DFT results

formula & case & method & remark & result \\
\hline
decomposition of surface-bound MoF$_5$ to surface-bound MoF$_4$ and F on Mo(110) with 14.3 coadsorbed Al atoms per nm² & 1.12 nm² cell & harmonic transition-state theory on RPBE//rev-vdW-DF2 & may be too fast, as any rise to the separated fragments isn't counted & log10 of the reaction probability per collision from the gas (300 °C) 0.0 \\
the reaction Si2H6* → SiH3SiH2* + H* on Ru(10-15) precovered with 8.9 O per nm² & 1.35 nm² cell & harmonic transition-state theory on rev-vdW-DF2 & this method missed its lab check on clean surfaces' barriers; the search may have missed a lower arrangement of the layer; the barrier may be too low, as DFT didn't follow the whole path & log10 of the reaction probability per collision from the gas (300 °C, if the layer doesn't block it) 0.0 \\
reaction Ti(N(CH3)2)2Cl2* → Ti(CH3NCH2)(N(CH3)2)Cl2* + H* on Al-terminated Al3Ti(110) precovered with 2.9 N(CH3)2 per nm² & 1.4 nm² cell & harmonic transition-state theory on r²SCAN+rVV10//rev-vdW-DF2 & the same calculation in rev-vdW-DF2 missed its lab check on clean surfaces' barriers; may include the slab's own magnetism; the program warned about an electronic state; the layer rearranges into a higher form than its reference, and a lower one may exist; may be too fast, as any rise to the separated fragments isn't counted & log10 of the reaction probability per collision from the gas (300 °C, if the layer doesn't block it) -13.2 \\
reaction Ir(Me-amd)(CO)2* → Ir(CO)2* + Me-amd* on Ir(111) precovered with 15.5 Zn per nm² & 1.61 nm² cell, Me-amd: N,N'-dimethylacetamidinate & harmonic transition-state theory on RPBE//rev-vdW-DF2 & DFT didn't follow the whole path; may be too fast, as any rise to the separated fragments isn't counted & log10 of the reaction probability per collision from the gas (300 °C) -16.0 \\
reaction Ni(tmeda)Cl2* → Ni(tmeda)Cl* + Cl* on Ni/Si-terminated NiSi(111) precovered with 2.6 H per nm² & 1.54 nm² cell, tmeda: tetramethylethylenediamine & harmonic transition-state theory on rev-vdW-DF2 & this method missed its lab check on clean surfaces' barriers; any barrier to entering the layer is left out; may be too fast, as any rise to the separated fragments isn't counted & log10 of the reaction probability per collision from the gas (300 °C, if the layer doesn't block it) 0.0 \\
SiH$_2$I$_2$(ads) → SiH$_2$I(ads) + I(ads) on Mo$_3$Si(110) (Si termination, Br precoverage 7.4 nm⁻²) & 1.35 nm² cell & harmonic transition-state theory on optB88-vdW//rev-vdW-DF2 & the same calculation in rev-vdW-DF2 missed its lab check on clean surfaces' barriers; the layer rearranges into a higher form than its reference, and a lower one may exist; any barrier to entering the layer is left out & log10 of the reaction probability per collision from the gas (300 °C, if the layer doesn't block it) -16.0 \\
SiH$_3$N(CH$_3$)$_2$* splitting into N(CH$_3$)$_2$* and SiH$_3$* on the (112) facet of tetragonal MoSi$_2$, Si-terminated, with 8.1 CO per nm² preadsorbed & 1.24 nm² cell & harmonic transition-state theory on r²SCAN+rVV10//rev-vdW-DF2 & the same calculation in rev-vdW-DF2 missed its lab check on clean surfaces' barriers; the layer has a lower arrangement that the search missed; the surface itself rearranges; counts from the reactant's rearranged layer; the top may be too high, as its layer is in a higher form than the reactant's; may include a further rebuilding of the surface; may be too fast, as any rise to the separated fragments isn't counted & log10 of the reaction probability per collision from the gas (300 °C, if the layer doesn't block it) -23.2 \\
reaction H2O2* → 2 OH* on Rh(111) precovered with 2.5 Me-amd per nm² & 1.57 nm² cell, Me-amd: N,N'-dimethylacetamidinate & harmonic transition-state theory on rev-vdW-DF2 & this method missed its lab check on clean surfaces' barriers; any barrier to entering the layer is left out & log10 of the reaction probability per collision from the gas (300 °C, if the layer doesn't block it) 0.0 \\
elementary step SiHCl$_3$* → SiHCl$_2$* + Cl* on CoSi(100) (Co/Si termination) precovered with 8.5 Cl nm⁻² & 1.17 nm² cell & harmonic transition-state theory on rev-vdW-DF2 & this method missed its lab check on clean surfaces' barriers; the saddle has no imaginary mode on a rigid slab; the layer rearranges into a higher form than its reference, and a lower one may exist; any barrier to entering the layer is left out & log10 of the reaction probability per collision from the gas (300 °C, if the layer doesn't block it) -24.9 \\
elementary step HI* → H* + I* on the (110) surface of IrAl terminated by both Al and Ir, pre-covered with 4.9 I per nm² & 1.02 nm² cell & harmonic transition-state theory on rev-vdW-DF2 & this method missed its lab check on clean surfaces' barriers; any barrier to entering the layer is left out & log10 of the reaction probability per collision from the gas (300 °C, if the layer doesn't block it) 0.0 \\
the reaction SiH2I2* → SiH2I* + I* on Si-terminated NbSi2(10-12) precovered with 7.8 CH3 per nm² & 1.53 nm² cell & harmonic transition-state theory on RPBE//rev-vdW-DF2 & the saddle has no imaginary mode on a rigid slab; the surface itself rearranges; the layer rearranges into a higher form than its reference, and a lower one may exist; may include a further rebuilding of the surface; any barrier to entering the layer is left out; an earlier saddle may be higher & log10 of the reaction probability per collision from the gas (300 °C, if the layer doesn't block it) -26.2 \\
reaction HF* → F* + H* on Si-terminated TaSi$_2$(10$\bar{1}$2) precovered with 19.6 F per nm² & 1.53 nm² cell & harmonic transition-state theory on r²SCAN+rVV10//rev-vdW-DF2 & the same calculation in rev-vdW-DF2 missed its lab check on clean surfaces' barriers; the layer has a lower arrangement that the search missed; the surface itself rearranges; counts from the reactant's rearranged layer; the top may be too high, as its layer is in a higher form than the reactant's; may include a further rebuilding of the surface; a lower path, on which other bonds change too, may exist & log10 of the reaction probability per collision from the gas (300 °C, if the layer doesn't block it) -17.6 \\